* Zn grown pseudomorphically on Ir(100): PBEsol (remark: the same calculation in r2SCAN+rVV10 missed its lab check on wetting) energy per atom to add monolayer 1 from the unstrained bulk metal (negative if it wets) -1.10 eV, energy per atom to add monolayer 2 from the unstrained bulk metal 0.05 eV, energy per atom to add monolayer 3 from the unstrained bulk metal 0.02 eV, change in surface energy from the first monolayer, against the bulk metal -2.40 J/m², binding energy per atom of the first monolayer against free atoms (positive if bound) 2.68 eV, energy per atom to bury the first monolayer under the substrate's top layer 1.11 eV
* reaction Ru(dmbd)(CO)3* → Ru(CO)3* + dmbd* on Ru(10-11), dmbd: 2,3-dimethylbutadiene: optB88-vdW//rev-vdW-DF2 (remark: the same calculation in rev-vdW-DF2 missed its lab check; it probably has a faster way to split; only an estimate, as no saddle converged) activation barrier from the adsorbed reactant 0.55 eV, energy of the transition state relative to the gas-phase reactant -3.62 eV
* CHNH$_{2}$ on Mo(110): optB88-vdW//rev-vdW-DF2 (remark: the same calculation in rev-vdW-DF2 missed its lab check) formation energy (against CH4(g), NH3(g) and H2(g)) 0.32 eV
* methylated a-SiO$_{2}$ (SiOCH model) with 2.8 Si-CH$_{3}$ and 1.4 OH per nm², reaction OH* + BuPO3H2 → O2P(OH)Bu* + H2O (BuPO3H2 = butylphosphonic acid), supercell area 1.45 nm², p$_{gas}$ = 10 Pa: transition-state theory on HSE06-D3(BJ)//r²SCAN+rVV10 (remark: r2SCAN+rVV10 missed its lab check on sticking probabilities; one patch of a glass that a learned potential made; the slab may have a lower form) log10 of the net rate per site in s⁻¹, ignoring competing reactions (150 °C) 1.1, log10 of the net rate per site in s⁻¹, ignoring competing reactions (250 °C) 0.4, log10 of the net rate per site in s⁻¹, ignoring competing reactions (350 °C) -0.2, log10 of the net rate per site in s⁻¹, ignoring competing reactions (450 °C) -0.7
* AlCpI adsorbed on Al/Ir-terminated IrAl(110): rev-vdW-DF2 (remark: this method missed its lab check) formation energy (against Al(s), CH4(g), HI(g) and H2(g)) 1.60 eV
* clean Ir(111), Cl atom (bonded to 3 Ir of the surface) of the adsorbed product of the step HfCl4 → HfCl3* + Cl*, coverage = 0.98/nm2: r²SCAN+rVV10 (remark: the product may have lower forms) shortest bond length Cl-Ir (to the surface) 2.45 Å, longest bond length Cl-Ir (to the surface) 2.51 Å, height above the adsorbate-free surface's top heavy atom 1.9 Å
* gas-phase reaction of Mo(CO)5 with H2O giving the oxidative-addition product MoH(OH)(CO)5: PW6B95-D3(BJ)//ωB97X-D3(BJ) (remark: the same calculation in ωB97M-V missed its lab check on transition metals' reaction enthalpies) reaction enthalpy at 298 K 38.3 kJ/mol
* the gas-phase dissociative ionization e⁻ + W(NH2)3 → W(NH2)2 + NH2⁺ + 2 e⁻: PBE0-D3(BJ)//ωB97X-D3(BJ) (remark: not checked against measurements; a ground state's spin is unsure) thermochemical threshold energy at 0 K 15.18 eV
* TiSi$_{2}$ (titanium disilicide) in Fddd, #70, Cr$_{Ti}$, a < b < c: PBEsol + defect scattering theory (remark: not checked against measurements) residual resistivity in the dilute limit (averaged over directions) 8.97 μΩ cm per at.%
* an extra Na atom in amorphous La2O3, charge +1, Fermi level at mid-gap, mean over cells' lowest sites: r2SCAN (remark: not checked against measurements; a learned potential made the glass; the glass settled further in some cells) solution energy (against bulk Na) -1.30 eV, solution energy (against a free Na atom) -2.37 eV
* W in Im-3m, Sn migration by the vacancy mechanism, path: the lowest for long-range travel, on W's site, paired with a vacancy of W: PBEsol migration barrier 2.22 eV
* adsorbed HCl on fluorinated bixbyite-phase Y$_{2}$O$_{3}$(111) with an F density of 9.3 nm⁻², coverage 0.52 per nm², reacted: split into Cl (on Y) and H (on O), 1 Cl-H bond opened: r²SCAN+rVV10 (remark: not checked against measurements; one of several forms of this termination; other products may be lower) reactive adsorption energy from the gas (negative if exothermic) -1.70 eV
* β-Si$_{3}$N$_{4}$(0001) functionalized with NH$_{2}$ at 6.0/nm² and NH at 6.0/nm², band of the rock of NH2 bonded to Si (one mode per cell) at the reacting site after the step N-H* + SiH3(NiPr2) → N-SiH3* + HNiPr2, computational cell 1.5 nm² in area: PBEsol (remark: not checked against measurements; the product may have lower forms; less sure, as it couples to atoms that were held; rough, from few k-points) infrared intensity (per cell, summed over both in-plane directions) 37 km/mol
* wurtzite aluminum nitride, Si$_{N}$, charge 0, spin 1/2, about C1 symmetry, nucleus: Si with 4 Al at 2.22 to 2.27 Å, part of the defect and with the most spin: PBEsol on HSE06 geometries (remark: the isotropic part lacks core polarization) isotropic ²⁹Si hyperfine coupling a -20.8 MHz, axial ²⁹Si hyperfine coupling b (A∥ = a + 2b) -66.8 MHz
* gaseous TeF3, name: tellurium trifluoride: ωB97M-V//ωB97X-D3(BJ) adiabatic electron affinity 3.03 eV
* clean Cu(111), surface Cu atom (bonded to 9 Cu, and to Cl of the adsorbate; level with the adsorbate-free surface's top heavy atom; one of 8 alike) beside reacted CCl4 (split into CCl2 (on Cu) and 2 × Cl (on Cu)), coverage = 1.14/nm2: r²SCAN+rVV10 (remark: other products may be lower) shortest bond length Cu-Cu 2.48 Å, longest bond length Cu-Cu 2.58 Å, bond length Cu-Cl (to the adsorbate) 2.39 Å
* amorphous mixed oxide of indium, gallium and zinc in the atomic proportions 5:1:3, O atom (bonded to 3 In and 1 Zn; to 3 In without the defect; 3.89 Å from the defect) at an O vacancy (charge +2; the missing O was bonded to 2 In, 1 Ga and 1 Zn; nearest metals In at 2.3 Å, In at 2.3 Å, Zn at 2.5 Å, Ga at 2.9 Å and In at 3.3 Å): r2SCAN (remark: such values missed their lab check; a learned potential made the glass; the structure isn't a minimum in HSE06; includes a lasting rearrangement of the glass) quadrupole coupling C_Q of ¹⁷O -2.59 MHz, field-gradient asymmetry η 0.76
* gas-phase reaction IrCl → Ir + Cl: ωB97M(2)//PBE0-D3(BJ) (remark: not checked against measurements; spin-orbit coupling is treated only roughly) bond dissociation enthalpy at 298 K 337.6 kJ/mol
* SiC in F-43m, coherent twin boundary on (111), a rotation twin: r2SCAN (remark: not checked against measurements) fault energy -2.2 mJ/m², fault energy before relaxation -1.2 mJ/m²
* polar orthorhombic (Pca21) HfO2 with Ti on 6.25% of the cation sites, (001) film at +2% biaxial strain, one quasi-random Hf30Ti2O64 cell, single domain, axis 1 the long one and 3 along the polarization as counted from fluorite: LDA (remark: not checked against measurements) piezoelectric constant e33 -2.39 C/m², piezoelectric constant e31 -3.36 C/m², piezoelectric constant e32 -2.21 C/m², piezoelectric constant e15 -0.67 C/m², piezoelectric constant e24 0.46 C/m²
* zinc-blende Ge$_{0.5}$Si$_{0.5}$ in F$\bar{4}$3m, #216, Ta$_{Ge}$, ordered model, q = -1, spin moment 2 μ$_{B}$: r2SCAN distance from Ta to Si (the 4 nearest Si) 2.49 Å, stretching force constant between Ta and Si (the 4 nearest Si) 10.0 eV/Å²
* amorphous MoO3 with 4.1 OH per nm² (a model of molybdenum's native oxide), reaction O-H* + HfCl4 → O-HfCl3* + HCl at a full inhibitor layer of (dimethylamino)trimethylsilane (bound by SiMe3(NMe2) + H* → SiC3H9* + C2H7N; 2.7 per nm²), 1.46 nm² cell, gas at 10 Pa: transition-state theory on ωB97M-V//r²SCAN+rVV10 (remark: not checked against measurements; a surface atom is drawn up, over an unknown barrier; from a constrained structure, not a true saddle; one patch of a glass that a learned potential made; the products lie above the transition state; with estimated vibrations) log10 of the net rate per site in s⁻¹, ignoring competing reactions (150 °C) 2.6, log10 of the net rate per site in s⁻¹, ignoring competing reactions (250 °C) 2.6, log10 of the net rate per site in s⁻¹, ignoring competing reactions (350 °C) 2.5
* interstitial hydrogen in an a-ZrO$_{2}$ stack contacted on both sides by TiN(001) electrodes, with an O excess of 5.2 nm⁻², 2.0 Å from the outermost electrode layer at interface 1, areal density 8.6×10¹³ cm⁻²: LAK (remark: one site in one model; not checked against measurements) formation energy at the electrode's Fermi level (against H2 molecules) 0.20 eV
* SiF$_{4}$ adsorbed on the bare (111) facet of Ni, intact molecule, surface coverage 1.20 nm^-2: r²SCAN+rVV10 (remark: this method missed its lab check) adsorption energy (negative if bound) -0.32 eV
* MnP-type NiSi (011) twin boundary with Cl in place of Si, 1.51 solute atoms/nm²: r²SCAN + Landauer transport (remark: this method missed its lab check on pure metals' clean boundaries; may not be converged) specific resistance added to the clean boundary's 0.2 fΩ m², specific resistance 2.04 fΩ m², mean electron reflection probability 53.4 %, Landauer conductance per area 0.2622 ×10¹⁵ S/m²
* α-Al$_{2}$O$_{3}$(0001) following HBr adsorption on the bare surface to θ = 10.2 nm⁻², periodic surface cell, 1.37 nm² in area: r²SCAN+rVV10 (remark: a rebuilt layer, which a real surface needn't reach) mean Bader charge before the modification (lifted surface O bonded to 2 H of the added atoms) -1.71 e, mean Bader charge after the modification (lifted surface O bonded to 2 H of the added atoms) -1.37 e, mean length of the intact back bonds to Al before the modification (lifted surface O bonded to 2 H of the added atoms) 1.687 Å, mean length of the intact back bonds to Al after the modification (lifted surface O bonded to 2 H of the added atoms) 1.852 Å
* hydroxylated monoclinic HfO2(-111), with 2.3 terminal OH and 2.3 bridging OH per nm², surface Hf atom (bonded to 6 O, and to S of the adsorbate; 1.6 Å below the adsorbate-free surface's top heavy atom) beside intact adsorbed thiophene, coverage 0.76 per nm²: PBEsol ΔSCF on r²SCAN+rVV10 geometries (remark: its lab check passed, but had no case like this; its calibration, in a metal, may not carry over; less sure for a transition metal in a compound) core-level Hf 4f7/2 binding energy (from the vacuum level of the adsorbate-free surface, calibrated to one measured line) 21.17 eV
* NHNH on Rh(211): rev-vdW-DF2 (remark: this method missed its lab check) adsorption energy (negative if bound) -2.66 eV, formation energy (against NH3(g) and H2(g)) 0.59 eV
* splitting of branched (star) C4* into C* and CCC* on Al$_{3}$Ta(110) terminated by Al atoms, star-C4: three bare carbon atoms around a fourth: rev-vdW-DF2 (remark: not checked against measurements) reaction energy (each species adsorbed separately) -0.41 eV
* low-density a-InGaZnO$_{4}$ (ρ = 4.75 g/cm³), In atom (neighbours O at 2.05, 2.07, 2.10, 2.21 and 2.23 Å; nearest metal Ga at 2.91 Å; 3.51 Å from the defect) at interstitial H (charge 0; as H on metal; nearest metals Zn at 1.6 Å, In at 2.1 Å, Zn at 3.2 Å, In at 3.5 Å and Ga at 3.6 Å): HSE06 on r²SCAN geometries (remark: a learned potential made the glass; the structure isn't a minimum in HSE06; this form is never the stable one in HSE06) net s spin on the atom (in its PAW sphere) -0.001 electrons, net p spin on the atom (in its PAW sphere) -0.002 electrons, net d spin on the atom (in its PAW sphere) 0.000 electrons
* Zr-doped Pca21 HfO$_{2}$, 25% of cation sites, with (010)-layered dopants occupying adjacent cation planes in sequence, Hf$_{24}$Zr$_{8}$O$_{64}$ supercell, cell shape and volume relaxed to zero stress: LDA (remark: not checked against measurements) Hill bulk modulus 236 GPa, Hill shear modulus 118 GPa
* dipolar dissociation (DD) channel e⁻ + GaH(PH$_{3}$) → H⁻ + [Ga(PH$_{3}$)]⁺ + e⁻ (gas phase): CCSD(T)//ωB97X-D3(BJ) (remark: not checked against measurements) thermochemical threshold energy at 0 K 7.45 eV